Calculated properties

mixed H/Br-terminated Ge(110), made from the one-H-per-top-Ge-atom surface by replacing 8.8 H per nm² with Br, surface unit cell of 1.36 nm² by r²SCAN+rVV10 (remark: a rebuilt layer, which a real surface needn't reach; from a provisional projection) -> mean ICOHP of the intact Ge–Ge back bonds before modification, for surface Ge bonded to 1 Br of the added atoms -5.30 eV, ⟨ICOHP⟩ of intact Ge–Ge backbonds, after modification, surface Ge with 1 added Br -5.19 eV